First-principles data

B3LYP-D4/C-PCM gives the aqueous cleavage of the Sn-N bond of SnF3-NHSn(OH)3 (a cluster model of the oxidised surface of a nitride of Sn) by acid hydrolysis with H3O⁺ (3 further explicit waters, etchant at 1 mol/L, hydrolysis) (remark: this method missed its lab check; the metal has fewer neighbors than in many solids, so may react far more easily than its film; the metal may hold too few waters; ωB97M-V's barriers on metals are below measured ones; forms with a further bridge, which can be much lower, were left out) a free-energy increase ΔG at 25 °C between the two states identified by ωB97M-V as setting the barrier of 90.0 kJ/mol.
B3LYP-D4/C-PCM gives Ga–O bond cleavage in Ga(OH)2(H2O)-OGa(OH)2(H2O) (a cluster model of Ga2O3) by HF2⁻ in aqueous solution (plus 3 explicit H2O, etchant conc. 1 M, route beginning with attachment of the incoming group to the metal) (remark: this method missed its lab check; the metal has fewer neighbors than in many solids, so may react far more easily than its film; the metal may hold too few waters; ωB97M-V's barriers on metals are below measured ones; forms with a further bridge, which can be much lower, were left out) a free-energy increase ΔG at 25 °C between the two states identified by ωB97M-V as setting the barrier of 17.4 kJ/mol.
B3LYP-D4/C-PCM predicts that the aqueous cleavage of the Hf-O bond of Hf(OH)3-OY(OH)2(H2O) (a cluster model of doped or mixed HfO2) by H2O2 (keeping its O-O bond) (3 further explicit waters, etchant at 1 mol/L, a path on which the metal first binds the new group) (remark: this method missed its lab check; the metal has fewer neighbors than in many solids, so may react far more easily than its film; the metal may hold too few waters; ωB97M-V's barriers on metals are below measured ones; forms with a further bridge, which can be much lower, were left out) has a free-energy increase ΔG at 25 °C between the two states identified by ωB97M-V as setting the barrier of 63.8 kJ/mol.
B3LYP-D4/C-PCM gives the aqueous oxidation of the Si-Ge bond of SiH(GeH3)(OH)-GeH3 (a cluster model of SiGe) by H2O2 with HCl (3 further explicit waters, etchant at 1 mol/L, its parts already together, multistep oxidation) (remark: this method missed its lab check; ωB97M-V's barriers for Ge and SiGe are far above those from measured etch rates) a free-energy increase ΔG at 25 °C between the two states identified by ωB97M-V as setting the barrier of 77.6 kJ/mol.
B3LYP-D4/C-PCM predicts that cleavage of the Si–O bond in Si(CH3)(OH)2-OSiH3, a molecular model of low-k organosilicate glass, by the F⁻ ion in water (explicit solvation by 4 further H2O, 1 mol dm⁻³ etchant, by an associative mechanism) (remark: this method missed its lab check) has a free-energy increase ΔG at 25 °C between the two states identified by ωB97M-V as setting the barrier of 75.2 kJ/mol.
B3LYP-D4/C-PCM gives the aqueous oxidation of the Si-Si bond of Si(OH)-Si at a corner of a ten-atom cage cut from silicon and capped with H, as on a (111) face (a cluster model of silicon) by peracetic acid with HF (3 further explicit waters, etchant at 1 mol/L, its parts already together, multistep oxidation) (remark: this method missed its lab check) a free-energy increase ΔG at 25 °C between the two states identified by ωB97M-V as setting the barrier of 81.1 kJ/mol.
B3LYP-D4/C-PCM gives the aqueous cleavage of the In-O bond of In(OH)2(H2O)-OSn(OH)3 (a cluster model of an oxide of In, Ga, Zn or Sn, such as IGZO or ITO) by HF (3 further explicit waters, etchant at 1 mol/L, a path on which the metal first binds the new group) (remark: this method missed its lab check; the metal has fewer neighbors than in many solids, so may react far more easily than its film; the metal may hold too few waters; ωB97M-V's barriers on metals are below measured ones; forms with a further bridge, which can be much lower, were left out) a free-energy increase ΔG at 25 °C between the two states identified by ωB97M-V as setting the barrier of 41.1 kJ/mol.
B3LYP-D4/C-PCM predicts that the aqueous reaction of water with the SiO2 model cluster SiF3-OSi(OH)3 that breaks the Si–O bond (associative route in pure H₂O, 2 explicit waters in addition to the reactants) (remark: this method missed its lab check) has a free-energy increase ΔG at 25 °C between the two states identified by ωB97M-V as setting the barrier of 32.8 kJ/mol.
B3LYP-D4/C-PCM predicts that the aqueous cleavage of the Si-H bond of Si(SiH3)2F-H (a cluster model of silicon) by acid hydrolysis with H3O⁺ (3 further explicit waters, etchant at 1 mol/L, associative path) (remark: this method missed its lab check; probably too high, as the hydronium must stay beside the bond) has a free-energy increase ΔG at 25 °C between the two states identified by ωB97M-V as setting the barrier of 113.3 kJ/mol.
B3LYP-D4/C-PCM predicts that the aqueous reaction HfF3-OSi(OH)3 + F⁻ (Hf–O cleavage, Hf silicate cluster model) (plus 3 explicit H2O, etchant conc. 1 M, route beginning with attachment of the incoming group to the metal) (remark: this method missed its lab check; the metal has fewer neighbors than in many solids, so may react far more easily than its film; the metal may hold too few waters; ωB97M-V's barriers on metals are below measured ones; forms with a further bridge, which can be much lower, were left out) has a free-energy increase ΔG at 25 °C between the two states identified by ωB97M-V as setting the barrier of 68.0 kJ/mol.
B3LYP-D4/C-PCM predicts that the aqueous reaction of water with the SiO2 model cluster Si(OH)2F-OSiH3 that breaks the Si–O bond (without additional explicit water molecules, etchant 1 mol L⁻¹, associative route) (remark: this method missed its lab check) has a free-energy increase ΔG at 25 °C between the two states identified by ωB97M-V as setting the barrier of 135.9 kJ/mol.
B3LYP-D4/C-PCM predicts that the attack of water that breaks the Si–Si bond of the SiGe cluster model Si(OH)3-Si(SiH3)(GeH3)2 in the aqueous phase (associative route in pure H₂O, 3 explicit waters in addition to the reactants) (remark: this method missed its lab check) has a free-energy increase ΔG at 25 °C between the two states identified by ωB97M-V as setting the barrier of 96.1 kJ/mol.
B3LYP-D4/C-PCM predicts that the aqueous oxidation of the Ge-Ge bond of GeH2(GeH3)-GeH3 (a cluster model of germanium) by H2O2 (no further explicit waters, etchant at 1 mol/L, one-step oxidation) (remark: this method missed its lab check; a closed shell was kept, though an open one is lower; B3LYP-D4 and ωB97M-V disagree, so the saddle may be misplaced; ωB97M-V's barriers for Ge and SiGe are far above those from measured etch rates) has a free-energy increase ΔG at 25 °C between the two states identified by ωB97M-V as setting the barrier of 143.2 kJ/mol.
B3LYP-D4/C-PCM gives Ga–As bond cleavage in Ga(OH)2(H2O)-AsH2 (GaAs cluster model) by acetic acid in aqueous solution (plus 3 explicit H2O, etchant conc. 1 M, route beginning with attachment of the incoming group to the metal) (remark: this method missed its lab check; the metal has fewer neighbors than in many solids, so may react far more easily than its film; the metal may hold too few waters; ωB97M-V's barriers on metals are below measured ones) a free-energy increase ΔG at 25 °C between the two states identified by ωB97M-V as setting the barrier of 66.5 kJ/mol.
B3LYP-D4/C-PCM gives the aqueous oxidation of the Si-As bond of SiF3-AsH2 (a cluster model of arsenic-doped silicon) by HO2⁻ (3 further explicit waters, etchant at 1 mol/L, multistep oxidation) (remark: this method missed its lab check) a free-energy increase ΔG at 25 °C between the two states identified by ωB97M-V as setting the barrier of 22.9 kJ/mol.